Simulation summary

According to r2SCAN+rVV10 shifted to the HSE06 gap, trigonal CsInGa$_{2}$Cl$_{8}$ (space group P-3) has an ordinary refractive index at 589 nm of 1.77 and a n (E ∥ c, λ = 589 nm) of 1.80. At the r2SCAN shifted to the HSE06 gap level, monoclinic Ag$_{2}$HgIrF$_{8}$ (space group P2/m) shows a real part of the refractive index at 589 nm with the electric field 40° off the a axis of 1.83, a b-axis refractive index at 589 nm of 2.32 and a refractive index n for 589 nm light polarised at 44° to the c axis of 3.19. At the r2SCAN shifted to the HSE06 gap + spin-orbit coupling level, rhombohedral Na$_{2}$HfI$_{6}$ (space group R-3) shows an ordinary refractive index at 589 nm of 2.25 and a n (E ∥ c, λ = 589 nm) of 2.28. At the r2SCAN+rVV10 shifted to the HSE06 gap level, orthorhombic HfP$_{2}$S$_{6}$ (space group Fdd2) shows a refractive index along the a axis at 589 nm of 2.31, a b-axis refractive index at 589 nm of 2.41 and a n (E ∥ c, λ = 589 nm) of 2.56. According to r2SCAN shifted to the HSE06 gap, trigonal SrAgRhF$_{6}$ (space group P312) has an ordinary refractive index at 589 nm of 1.61 and a n (E ∥ c, λ = 589 nm) of 1.58. At the r2SCAN shifted to the HSE06 gap level, monoclinic GaVO$_{4}$ (gallium vanadate) (space group C2/m) shows a refractive index n for 589 nm light polarised at 29° to the c axis of 2.21, a b-axis refractive index at 589 nm of 2.37 and a real part of the refractive index at 589 nm with the electric field 47° off the a axis of 2.38. At the r2SCAN shifted to the HSE06 gap level, triclinic Ag$_{2}$PbP$_{2}$O$_{7}$ (silver lead pyrophosphate) (space group P-1) shows a refractive index n for 589 nm light polarised at 43° to the c axis of 1.86, a refractive index at 589 nm in a direction 46° from the b axis of 1.87 and a real part of the refractive index at 589 nm with the electric field 33° off the a axis of 1.88. According to r2SCAN+U shifted to the HSE06 gap, trigonal PbCdMnF$_{6}$ (space group P-31c) has an ordinary refractive index at 589 nm of 1.64 and a n (E ∥ c, λ = 589 nm) of 1.62. According to r2SCAN shifted to the HSE06 gap, Rb2NaRhH6 (space group P-3m1) has an ordinary refractive index at 589 nm of 1.72 and a n (E ∥ c, λ = 589 nm) of 1.74. According to r2SCAN+rVV10 shifted to the HSE06 gap, monoclinic CsLaGeSe$_{4}$ (space group P2$_{1}$) has a refractive index at 589 nm for light polarized nearly perpendicular to the ab plane of 2.41, a b-axis refractive index at 589 nm of 2.55 and a real part of the refractive index at 589 nm with the electric field 10° off the a axis of 2.56. According to r2SCAN shifted to the HSE06 gap, Li2PaIrO6 (space group R-3) has an ordinary refractive index at 589 nm of 2.77 and a n (E ∥ c, λ = 589 nm) of 2.09. At the r2SCAN+rVV10 shifted to the HSE06 gap level, orthorhombic HgH$_{2}$SeBr$_{2}$ (space group Cmc2$_{1}$) shows a refractive index along the a axis at 589 nm of 2.22, a b-axis refractive index at 589 nm of 2.20 and a n (E ∥ c, λ = 589 nm) of 2.36.